Calculated properties

When an O vacancy (charge +2) in non-crystalline In2O3 is calculated with r2SCAN meta-GGA (remark: not checked against measurements; a learned potential made the glass; with the core hole its sign may differ; some sites aren't minima in HSE06; some sites include a lasting rearrangement of the glass), the 1σ of ΔEB(O 1s, initial state) over 29 sites, each averaged over O within 4 Å of the defect, referenced to those atoms without the defect is 0.09 eV. When an O vacancy (charge +2) in non-crystalline InGaZnO4 is calculated with r2SCAN meta-GGA (remark: not checked against measurements; a learned potential made the glass; with the core hole its sign may differ; some sites include a lasting rearrangement of the glass), the 1σ of ΔEB(O 1s, initial state) over 71 sites, each averaged over O within 4 Å of the defect, referenced to those atoms without the defect is 0.14 eV. When an O vacancy holding two H (charge +2) in amorphous indium gallium oxide with an atomic In:Ga ratio of 1:2 is calculated with r2SCAN meta-GGA (remark: not checked against measurements; a learned potential made the glass; with the core hole its sign may differ; some sites aren't minima in HSE06; some sites include a lasting rearrangement of the glass), the O 1s initial-state core-level shift, 1σ across 8 sites, per-site mean over non-hydroxyl O within 4 Å of the defect, relative to the same atoms without the defect is 0.06 eV.